Crystal	Symmetry	Functional	Calculated band gap [eV]
B2NSb	Amm2	optB88-vdW	0.0